Calculated properties

We ran rSCAN on a 2D sheet of SrBiS2F and found that its conduction band minimum below the vacuum level is 4.26 eV.
We ran r2SCAN+rVV10 on a 2D sheet of indium monosulfide in P63/mmc (3 layers) and found that its conduction band minimum below the vacuum level is 4.60 eV.